zinc-blende ZnSe in F-43m, H on Se's site, charge +1, H relaxed off the site
functional: r2SCAN
on-site force constant of H along the softest direction: 1.4 eV/Å²
intermediate principal on-site spring constant k_mid of hydrogen: 2.2 eV/Å²
H self-force constant along the stiffest principal axis: 5.1 eV/Å²

B3 aluminium antimonide, H interstitial (Hᵢ), defect charge of +1
functional: r2SCAN
remark: rough, as an atom is too loosely held to be harmonic
on-site force constant of H along the softest direction: 0.4 eV/Å²
intermediate principal on-site spring constant k_mid of hydrogen: 0.4 eV/Å²
H self-force constant along the stiffest principal axis: 12.3 eV/Å²